DFT results

PET-OMAD-S (machine-learned potential) gives Y2LiSb4 [#115] an elastic stiffness coefficient c44 of 26.55 GPa, a Voigt-Reuss-Hill Poisson ratio ν_VRH of 0.274, a polycrystalline longitudinal sound velocity of 3.875 km/s, a transverse wave speed c_T in a polycrystalline solid of 2.161 km/s and a θ_D from elastic constants of 245.8 K.

PBEsol gives Mg4Zn2Te3S3 [#1] an average electron effective mass of 0.18 m₀.

HSEsol predicts that Mg4Zn2In [#166] (remark: doubtful: the k-mesh, or the interpolation on it, may be too coarse) has an electronic DOS in a window of about ±0.2 eV centered on the Fermi energy of 0.335 states/eV per atom.

LDA predicts that Al2Si2TeS [P2/m] has a Hill shear modulus of 19.43 GPa, a Young's modulus (Voigt–Reuss–Hill average) of 49.74 GPa, a highest Gamma-point phonon wavenumber of the calculated cell of 494.8 1/cm, a Voigt-Reuss-Hill Poisson ratio ν_VRH of 0.280, a directionally averaged hole effective mass (harmonic mean) of 0.353 m₀ and a mixing enthalpy with respect to R-3m AlSiTe and R-3m AlSiS of 0.652 meV per atom.

HSE06 gives Mg2ZnSe2Te [#119] a theoretical E_g of 2.50 eV.

LDA gives Y2NiZn [#123] a ΔH_f of -0.38 eV per atom.

HSE06 gives CaPtP [P63/mmc] a mean atomic volume of 20.0 Å3/atom.

HSE06 gives Pd4Si [Cmmm] a K_0 of 169 GPa. When Pd4Si (amorphous) is measured, the bulk modulus is 182 GPa (298 K, derived from measured elastic constants).

SCAN predicts that Hf2TiAl [P4/mmm] has an electronic DOS in a window of about ±0.2 eV centered on the Fermi energy of 0.819 states/eV per atom and a mean Fermi velocity ⟨v_F⟩ of 2.442 10⁵ m/s.

PBEsol predicts that SrV2O6 [#12] (+2.4% biaxial strain in the (010) plane, other dimensions held) (remark: doubtful: two programs disagree under PBEsol) has a mean in-plane stress (negative in compression) of 1.823 GPa.

EAM (force field) predicts that Pt2AgAu5 [#139] has a mean atomic volume of 16.3 Å3/atom.

MACE-MPA-0 (machine-learned potential) gives Mn2CuGe [#123] a mean atomic volume of 12.9 Å3/atom.

LDA gives Cd3SSeTe [#44] (remark: without LO-TO splitting) a highest Γ-point phonon frequency of 255 1/cm.

MACE-MPA-0 (machine-learned potential) gives ordered Ga0.5Al0.5P0.75Sb0.25 [#160] (+6.75% shear strain between [0001] and [1-100]) a lowest Γ-point phonon frequency excluding acoustic modes (imaginary reported as negative) of 47.99 1/cm.

r2SCAN predicts that ZrTa3Al2C2 [#156] has a 300 K lattice-scattering resistivity in the basal plane of 16.34 μΩ cm, a ρ_c (phonon-limited, 300 K) of 67.01 μΩ cm, an EPC constant λ of 0.314 and an electronic mean free path ℓ at 300 K of 8.398 nm.

PBEsol predicts that Ta2TiN3 [P63/mmc] has a ΔH_f of -1.29 eV per atom.

PBEsol gives Sr2TiPtO6 [#87] (remark: doubtful) an ε_∞ (isotropic average) of 7.170 and a n_∞ (orientational average) of 2.678.

optB88-vdW gives Al2CF2 [#164] (remark: doubtful) a directionally averaged hole effective mass (harmonic mean) of 0.574 m₀.

LDA gives V2AuCu [#123] an electronic DOS in a window of about ±0.2 eV centered on the Fermi energy of 1.070 states/eV per atom and a mean Fermi velocity ⟨v_F⟩ of 3.108 10⁵ m/s.

HSE12s predicts that Y3Pt2Ga [#123] has a K_0 of 94 GPa.

LDA predicts that Fe3Pb [#194] has a magnetic moment of 1.63 μB/atom.

PBEsol predicts that Ca2SnSe2S [#44] (+0.75% biaxial strain in the (001) plane) has a lowest Γ-point phonon frequency excluding acoustic modes (imaginary reported as negative) of 53.80 1/cm.

LDA gives hexagonal MoP (+3% biaxial strain in the (11-20) plane, other dimensions held) an electronic DOS in a window of about ±0.2 eV centered on the Fermi energy of 0.408 states/eV per atom, a mean Fermi velocity ⟨v_F⟩ of 6.023 10⁵ m/s, an E_strained − E_unstrained of 46.37 meV per atom and a mean in-plane stress (negative in compression) of 16.50 GPa.

HSE06 predicts that HfRuRhGa [#216] (+4.5% biaxial strain in the (001) plane) has a mean atomic volume of 16.0 Å3/atom.